Simulation summary

LiNbO3 (space group R3c), LiNbO3-type structure, in hydrostatic tension; DFT-PBEsol (remark: past the first instability in r2SCAN); mean stress σ_m in hydrostatic tension at 5% mean normal strain: 8.68 GPa; mean stress σ_m in hydrostatic tension at 6% mean normal strain: 8.52 GPa; mean stress σ_m in hydrostatic tension at 8% mean normal strain: 7.90 GPa
thiospinel CuZr2S4, geometry optimized at the r²SCAN level; r2SCAN + Boltzmann transport with a constant mean free path (remark: this method missed its lab check); ordinary low-field Hall coefficient R_H at 295 K (negative for electrons): -8.18 ×10⁻¹⁰ m³/C
adsorbed MoO2(CH3)Br on Mo(321); rev-vdW-DF2 (remark: some starts fell apart, so it may be short-lived); Mo-C bond length of the adsorbed species: 2.18 Å; longest C–H bond in the adsorbed species: 1.15 Å; longest Mo–O bond in the adsorbed species: 2.15 Å
monoclinic HfO2 (space group P21/c), vacancy–N defect pair (V_O–N_O), charge 0, spin 1/2, on the O site with 4 Hf at a mean 2.20 Å and the O site with 3 Hf at a mean 2.08 Å, about C1 symmetry, nucleus: N with 4 Hf at 2.08 to 2.20 Å, part of the defect, 4.38 Å from the atom with the most spin; PBEsol on HSE06 geometries; ¹⁴N isotropic hyperfine coupling constant: 3.06 MHz; dipolar hyperfine coupling T of ¹⁴N (A∥ = A_iso + 2T): 1.64 MHz; ∫(ρ↑ − ρ↓) dV over the atom's Voronoi cell: 0.059 electrons
gas-phase dissociation CuCl(py) → CuCl + pyridine, py: pyridine; PBE0-D3(BJ)//ωB97X-D3(BJ) (remark: not checked against measurements); bond dissociation energy (BDE) at 0 K: 1.93 eV
SiI4 adsorbed on Ru(0001)-(2×2)-O with 0.25 ML O in hcp hollows, 0.99 intact molecules per nm²; r2SCAN+rVV10 (remark: at best metastable, as a reacted form is lower in r2SCAN+rVV10); surface deformation energy: 0.43 eV; adsorbate distortion energy: 1.61 eV; adsorbate-slab interaction energy, excluding deformation energies: -5.34 eV; dispersion component of the adsorption energy from the nonlocal correlation functional: -1.04 eV; ΔE_ZPE on adsorption: 0.01 eV; highest harmonic wavenumber of the adsorbate: 696 1/cm
fcc Ir(111)/O (6.9 atoms/nm²)/fcc Ir(111) interface, bottom-to-top order, close-packed directions parallel, both leads aligned; DFT-r2SCAN (remark: an idealized interface); Q_Bader/A of the O: -5.8 e/nm²
amorphous InGaZnO4 of low density (4.75 g/cm³), O atom (bonded to 2 In, 1 Ga and 1 Zn; 2.84 Å from the defect) at an O vacancy holding two H (charge 0; as two H on metals; the missing O was bonded to 1 In and 3 Zn; nearest metals Zn at 1.9 Å, In at 2.0 Å, Zn at 2.1 Å, Zn at 2.9 Å and Zn at 3.1 Å); HSE06 on r2SCAN geometries (remark: such values missed their lab check; a learned potential made the glass); ¹⁷O quadrupole coupling constant (C_Q): 3.64 MHz
AlMe3 adsorbed on bare α-quartz SiO2(0001), closed by siloxane bridges, 0.70 intact molecules per nm²; r2SCAN+rVV10; min. d(Al–O), adsorbate Al to surface O: 2.34 Å; largest change in Al–C bond distance upon adsorption: 0.010 Å
hydrogen-passivated silicon (110) surface, reaction BCl3(g) + H* → BCl2* + HCl(g) (exchange with a surface group; the two bonds swap partners) at a surface Si atom, slab model with a 1.25 nm² lateral cell; r2SCAN+rVV10; zero-point energy correction to the activation energy from the adsorbed state: -0.08 eV; ΔZPE of the transition state relative to the separated reactants: -0.06 eV; ΔZPE_ads before reaction: 0.01 eV; zero-point vibrational energy (ZPVE) correction to the reaction energy between separated reactants and separated products: -0.04 eV
initially bare Cu(110), after adsorbing 2.8 I per nm², removal of one surface atom as Cu(g), 0.72 nm² cell; rev-vdW-DF2//r2SCAN+rVV10 (remark: not checked against measurements; an upper bound); lowest removal energy found among the sites, with any ligands supplied by the surface: 3.82 eV
Zr-substituted beta-Ga2O3 (C2/m, Ga-site fraction 2.5%, dopant concentration 9.5×10²⁰ cm⁻³), charge-neutral periodic doping, site bonded to 6 oxygen atoms, cell fixed to the undoped r2SCAN lattice, no spin-orbit interaction; HSE06 on r2SCAN geometries (remark: not checked against measurements); rigid-band Fermi level above the CBM of the pristine host at the same electron density: 1.044 eV; density of states at E_F with the host bands unperturbed and E_F shifted to give the same electron concentration: 1.7e+21 per eV per cm³
As-substituted Si3Ge (P-4m2, 6.25% of Ge atoms replaced, dopant density 7.5×10²⁰ cm⁻³), ordered alloy supercell, periodic charge-neutral doping, pristine r2SCAN lattice constants, SOC not included; TASK on r2SCAN geometries (remark: the same calculation in HSE06 missed its lab check); m*_e,opt of the undoped host in the RBA at matched carrier density: 0.433 m₀; unscreened ħω_p (undoped host, rigid bands, same electron concentration): 1.55 eV
a single Mo adatom on Pd(100); RPBE (remark: the same calculation in r2SCAN+rVV10 missed its lab check on barriers; the adatom is metastable, as it's lower once it enters or rearranges the surface; the program warned about an electronic state; functionals disagree on its spin; the slab's magnetism may be an artefact); minimum activation energy for surface diffusion by hopping: 1.541 eV; adatom–surface atom exchange barrier, E_ex: 0.033 eV
gas-phase electron-impact dissociative ionization B(CO) + e⁻ → CO⁺ + B + 2e⁻; B2GP-PLYP-D3(BJ)//ωB97X-D3(BJ) (remark: not checked against measurements); thermochemical onset at 0 K: 15.03 eV
HfCp(NMe2)3 adsorbed on hydroxylated anatase TiO2(001), with 4.7 terminal OH per nm², 0.78 intact molecules per nm²; ωB97M-V//r2SCAN+rVV10 (remark: not checked against measurements; the real surface's reconstruction is left out; at best metastable, as a reacted form is lower in r2SCAN+rVV10); binding energy to the surface (negative if bound): -1.09 eV